compound, space group, method, arithmetic mean of the Voigt and Reuss shear moduli [GPa], Hill-averaged Young's modulus [GPa], elastic stiffness coefficient c11 [GPa], elastic stiffness coefficient c12 [GPa], elastic stiffness coefficient c13 [GPa], elastic stiffness coefficient c33 [GPa]
trigonal Ba2SrFe2PbO9, P-3m1, SevenNet-l3i5 (machine-learned potential), 57.31, 147.7, 194.5, 77.97, 76.42, 199.9